DFT results

Crystal & Symmetry & Method & Remark & Result \\
\hline
Tl$_2$Ag$_2$MnO$_6$ & No. 12 & DFT (r2SCAN) & - & atomic volume 15.3 Å^3/atom \\
Ba$_6$AmCl$_2$F$_{12}$ & No. 174 & DFT (r2SCAN) & - & magnetic moment 0.33 Bohr magnetons per atom \\
Sc5Sb3 & Pnma & DFT (r2SCAN) & metallic, and in good metals electrons carry most of the heat & ratio of bulk to shear moduli (K/G) 1.76; longitudinal sound velocity 5.11 km s⁻¹; transverse wave speed c$_T$ 2.91 km s⁻¹; average acoustic velocity 3.23 km s⁻¹; Θ$_D$ 337 K; amorphous limit of the lattice thermal conductivity 0.74 W m⁻¹ K⁻¹ \\
MoMn$_2$ & No. 227 & DFT (r2SCAN) & - & reflectance at a wavelength of 450 nm 58 %; reflectance at a wavelength of 550 nm 58 %; reflectance at a wavelength of 633 nm 59 %; reflectance at a wavelength of 650 nm 59 % \\
Sc$_6$Zr$_2$Ti & No. 136 & DFT (r2SCAN) & - & ω$_p$ 1.70 eV; rms Fermi velocity ⟨v_F²⟩^(1/2) 1.52 ×10⁵ m/s; interconnect figure of merit ρλ 28.6 ×10⁻¹⁶ Ω m²; ω$_p$,min 1.51 eV; Drude plasma energy (maximum over directions) 1.79 eV; best-axis ρλ 27.5 ×10⁻¹⁶ Ω m² \\
Sc2HfZr3N6 & C2/m & DFT (r2SCAN) & - & first-neighbor distance r(Hf–N) 2.25 Å; first-neighbor distance r(Sc–N) 2.26 Å; first-neighbor distance r(Zr–N) 2.28 Å \\
CaIn2Ge & P4/mmm & DFT (r2SCAN) & - & N_3d(E$_F$) of Ca in states/(eV·Ca atom) 0.34; N_5s(E$_F$) of In in states/(eV·In atom) 0.099; N_5p(E$_F$) of In in states/(eV·In atom) 0.29; N_4s(E$_F$) of Ge in states/(eV·Ge atom) 0.064; N_4p(E$_F$) of Ge in states/(eV·Ge atom) 0.43 \\
Sc$_6$CoGa$_2$ & No. 189 & DFT (r2SCAN) & - & average net Bader charge per Sc atom 1.26 e; average net Bader charge per Co atom -3.08 e; average net Bader charge per Ga atom -2.25 e \\
bcc K & - & DFT (r2SCAN) & - & Im ε$_{inter}$ at ħω = 0.5 eV 0.00; Im ε$_{inter}$ at ħω = 0.75 eV 0.00; Im ε$_{inter}$ at ħω = 1 eV 0.00; Im ε$_{inter}$ at ħω = 1.25 eV 0.01; Im ε$_{inter}$ at ħω = 1.5 eV 0.02; Im ε$_{inter}$ at ħω = 2 eV 0.04 \\
SrNi$_4$As$_2$ & No. 65 & DFT (r2SCAN) & - & absorption cross section per particle volume (C$_{abs}$/V) for a small sphere immersed in water, 400 to 700 nm 27 μm²/μm³; absorption cross section per particle volume (C$_{abs}$/V) for a small sphere immersed in water, 700 to 1350 nm 6.8 μm²/μm³ \\
Ca$_2$ZrVO$_6$ & No. 12 & r2SCAN+U & - & E$_{hull}$ 40 meV per atom; calculated density 4.43 g/cm³ \\
KTP-type KSnO(AsO$_4$) & - & r2SCAN with spin–orbit coupling & - & VB spin splitting 0.00 meV; conduction-band spin splitting Δ$_c$ 0.00 meV \\